Within hybrid DFT (HSE06), UIr2Si2 (uranium iridium silicide) (space group #139) is found to have a calculated energy gap of 0.00 eV. When UIr2Si2 (CaBe2Ge2 type, P4/nmm) is measured, the band gap is 0 eV (a metal, no gap).

Within hybrid DFT (HSE06), the V-Cr compound V9Cr4 (space group #166) is found to have a calculated energy gap of 0.00 eV.

Within MN12-SX, MgGa2O4 (magnesium gallium oxide) (space group #62) is found to have a calculated energy gap of 5.11 eV.

the Ti-Mn-Fe-Pt compound TiMnFePt (space group #47) (+2.4% uniaxial deformation along [001], cell otherwise fixed) was studied in AM05, where its calculated energy gap equals 0.00 eV.

Within HSEsol, SrRuO3 (strontium ruthenium oxide) (space group #11) is found to have a calculated energy gap of 1.53 eV. Experiment gives SrRuO3 (Pnma) a band gap of 0 eV (a metal, no gap).

Within rMGGAC, BaWN3 (space group C2/m) is found to have a calculated energy gap of 1.56 eV.

the Hf-Mn-Ga compound HfMn2Ga5 (space group #139) (ferromagnetic) was studied in LAK, where its calculated energy gap equals 0.00 eV.

CS2 (space group #136) (6 GPa) was studied in GW (G0W0@r2SCAN), where its calculated energy gap equals 3.55 eV.

Within ωB97X, Ba2Sr2TiGeS8 (space group #6) (constrained to the Ba2Sr2PbGeS8 lattice) is found to have a calculated energy gap of 7.95 eV.

Ca2OsBiO6 (calcium osmium bismuth oxide) (space group #148) was studied in GW (G0W0@r2SCAN), where its calculated energy gap equals 1.28 eV.

Within hybrid DFT (HSE06), the Ca-Cd-Sn compound Ca2CdSn (space group #225) is found to have a calculated energy gap of 0.00 eV.

the Zr-W compound Zr5W3 (space group #123) was studied in DFT (r2SCAN), where its calculated energy gap equals 0.00 eV.

Within BEEF-vdW, Mo3TaC2N2 (space group #166) is found to have a calculated energy gap of 0.00 eV.

SrScAgTe3 (strontium scandium silver telluride) (space group #63) was studied in rVV10, where its calculated energy gap equals 0.29 eV.

Within hybrid DFT (HSE06), Ba2SrCu3As3 (barium strontium copper arsenide) (space group #155) (ordered R32 structure with 67% unlike-atom pairs) (remark: doubtful) is found to have a calculated energy gap of 0.42 eV.

Mg2Zn3O5 (space group Imm2) (-1.5% biaxial strain in the (001) plane) was studied in revTPSS, where its calculated energy gap equals 1.53 eV. As measured, Zn0.6Mg0.4O (alloy, wurtzite, P63mc) has an optical gap of 4.35 eV (film, 298 K, approximate, excitonic absorption edge, barrier layers, optical transmittance).